At the GGA-PBEsol level, the Ag₃Al₅(010) surface [Cm, no. 8] (t_film = 4.4 Å) shows a work function Φ of 4.39 eV.

According to r2SCAN+SOC, the BaRuZnP(100) surface [P4/nmm, no. 129] (t_film = 5.9 Å) has a work function Φ of 3.16 eV.